First-principles data

Formula & Symmetry & Case & Theory & Remark & Change in the rigid work of separation per Nb atom (from the pure crystal's) [eV] & Peak traction (in rigid separation) [GPa] & Relative change in the peak traction (from the pure crystal's) [%] \\
\hline
Mo & Im-3m & (100) cleavage with Nb replacing Mo atoms at the fracture plane, 2.52 Nb per nm² or 1 per 4 primitive cells of the plane, neutral cell, cut between atomic planes 1.58 Å apart & r2SCAN & not checked against measurements; may be of another magnetic state; r2SCAN probably overstates the clean faces' magnetism & -0.27 & 42.2 & -1.6 \\